With PBE+D3(BJ), we obtain for WReSe2Te2 [P-6m2, hexagonal] a cell volume per atom of 22.3 Å³/atom.
Calculations on PbSi4C5 [I-4m2, tetragonal] with PBEsol yield a unit-cell edge length a of 3.191 angstrom, a lattice parameter c of 22.84 angstrom, a crystallographic density Dx of 5.421 g/cm^3 and an avg. NN distance rNN of 1.932 angstrom.